HfHg₂Pd (P4/mmm) by PET-OMat-S (machine-learned potential) -> formation energy -0.07 eV/atom
Ti4S6SeTe (P3m1) by vdW-DF-cx (remark: doubtful: it includes the strain energy of another functional's geometry) -> formation energy -1.51 eV/atom
Ag₂F₅OP (Imm2) by HSE -> formation energy -1.92 eV/atom
LiCrS2 (C2/m) by LAK (remark: doubtful: it includes the strain energy of another functional's geometry) -> formation energy -1.27 eV/atom